The reaction Si-O + HF → Si-F + H-O of one molecule with one Si-O bond in BSG (Si30B8O72, B:Si = 4:15) (at a typical Si–O–Si linkage of 124°, breaking bond 1.63 Å, target Si bonded to 4 O, leaving O to 2 Si) was studied in transition-state theory on r2SCAN+rVV10 (remark: not checked against measurements; the glass is a bond-switching model; the highest of 2 saddles; no tunnelling or back reaction), where its log10 of the prefactor in s⁻¹ (including the zero-point term, 900 °C) equals 11.9.
A surface Si atom (bonded to 4 O, and to O of the adsorbate; 1.0 Å below the adsorbate-free surface's top heavy atom) beside intact adsorbed AlMe2(OiPr) on dried non-crystalline SiO2 with strained, surface-exposed Si and free OH at an areal density of 1.4 nm⁻² (θ = 0.69 nm⁻²) was studied in r2SCAN on r2SCAN+rVV10 geometries (remark: one small patch, and a learned potential made the glass; the surface is metastable, as it has a lower form; at best metastable, as a reacted form is lower), where its Bader charge of Si (ground state) equals 3.23 e and its Bader charge of Si (with the core hole, counting its charge) equals 3.37 e.
Within B3LYP-D4/C-PCM with no outer waters, Ni(NO3)(H2O)5⁺ (aq) (octahedral, triplet, ligand bound by 1 O; ligand, in any protonation state: nitrate) is found to have a O-H bond length of the most positive H of 0.972 Å, a zero-point energy of 368.1 kJ/mol and a coordination number of Ni of 6.
Within r²SCAN, S on Cu's site in Cu (Fm-3m) (remark: the same calculation in PBEsol missed its lab check) is found to have a relaxation volume of 4.0 Å³, a slope of the formation energy with tensile biaxial strain in the (111) plane of -53 meV/% and a slope of the formation energy with tensile strain under uniaxial stress along [100] of -7 meV/%.
A surface O atom (bonded to 3 Ti; 2.4 Å below the surface's top heavy atom; one of 12 alike) of chlorinated rutile TiO2(110), with 2.6 terminal Cl and 2.6 bridging Cl per nm² was studied in HSE06 ΔSCF on r2SCAN+rVV10 geometries (remark: its lab check passed, but had no case like this), where its core-level O 1s binding energy (from the vacuum level, calibrated to one measured line) equals 536.67 eV and its core-level O 1s binding-energy shift (relative to the substrate's own line) equals 0.00 eV.
An O atom (in C2H3O2; bonded to C, and to Hf of the surface; one of 2 alike) of reacted acetic acid (split into C2H3O2 (on Hf) and H (on O)) on bare (-111) surface of monoclinic HfO2 (θ = 0.76 nm⁻²) was studied in r2SCAN+rVV10 (remark: other products may be lower), where its bond length O-C equals 1.26 Å, its bond length O-Hf (to the surface) equals 2.16 Å and its height above the adsorbate-free surface's top heavy atom equals 0.9 Å.
an isolated pair of neutral F and Lu atoms (lowest electronic state found, relative to the separate atoms) was studied in scalar-relativistic Hartree-Fock (remark: not checked against measurements), where its interaction energy (0.5 Å apart) equals 927.5 eV, its interaction energy (0.6 Å apart) equals 505.2 eV, its interaction energy (0.7 Å apart) equals 280.7 eV, its interaction energy (0.8 Å apart) equals 159.8 eV, its interaction energy (0.9 Å apart) equals 93.88 eV and its interaction energy (1 Å apart) equals 56.16 eV.
Within r2SCAN ΔSCF on r2SCAN+rVV10 geometries, an F atom (bonded to Si of the surface) of reacted WF6 (split into F5W (on Co and Si) and F (on Si)) on bare CoSi2(111), ending in a Si-Co-Si trilayer (coverage 0.91 per nm²) (remark: its lab check passed, but had no case like this; other products may be lower) is found to have a core-level F 1s binding energy (from the Fermi level, calibrated to one measured line) of 684.50 eV.
F on O's site in amorphous InGaZnO4 of low density (4.75 g/cm³) (at an O site originally bonded to Ga at 1.83 Å, In at 2.10 Å, In at 2.21 Å) was studied in r²SCAN (remark: a learned potential made the glass; not checked against measurements; one site in one model), where its reaction energy of filling the O vacancy (negative if favourable) (from ½F2, charge 0 when empty and +1 when filled, Fermi level at the conduction band minimum) equals -3.90 eV and its reaction energy of filling the O vacancy (negative if favourable) (from ½F2, charge +2 when empty and +1 when filled, Fermi level at the conduction band minimum) equals -5.16 eV.
Within ωB97M-V//r2SCAN+rVV10, the reaction SiH3* + H* → SiH2* + H2(g) (elimination from an adsorbed fragment; the group's H leaves with the other site's H) at two bonded surface atoms (Ga-H and N-SiH3) on otherwise clean (10-10)-oriented GaN surface (surface cell area 1.32 nm²) (remark: not checked against measurements) is found to have an activation barrier of 2.28 eV, a reverse barrier (from the adsorbed products) of 0.17 eV and an overall barrier (largest rise from any state to a later one, desorption included) of 2.38 eV.
Within DD-RSH-CAM, interstitial Ru in GaAl7N8 (Cm) (an ordered alloy) (remark: a lower state may be missing; less sure for a partly filled d or f shell; a charge may not be stable; this method missed its lab check) is found to have a transition level above valence band (+1/0) of 4.38 eV, a transition level below conduction band (+1/0) of 1.61 eV, a transition level above valence band (0/-1) of 4.60 eV and a transition level below conduction band (0/-1) of 1.39 eV.
Within harmonic transition-state theory on rev-vdW-DF2, the surface reaction CHCHCHCHC_ads → CHCHCHC_ads + CH_ads at the Al/Rh-terminated (110) surface of RhAl (remark: this method missed its lab check on barriers) is found to have a log10 of the forward rate constant in s⁻¹ (200 °C) of -3.1, a log10 of the forward rate constant in s⁻¹ (300 °C) of -0.3, a log10 of the forward rate constant in s⁻¹ (400 °C) of 1.6 and a log10 of the backward rate constant in s⁻¹ (300 °C, per site at unit coverages) of 5.0.